Task: estimate the MS-PBEl result for TaRe<sub>3</sub>S<sub>4</sub>Te<sub>4</sub> (space group R3m, No. 160).
Answer: density of states within about 0.4 eV of the Fermi level 0.398 states/eV per atom

Q: What does r2SCAN+SOC give for a neutral vacancy on the iridium sublattice (site 1 of 5) in Hf<sub>3</sub>TiIr<sub>12</sub> (space group P4/mmm, No. 123) (simulation box of 32 atoms)?
A: The density of states within about 0.4 eV of the Fermi level is 0.731 states/eV per atom.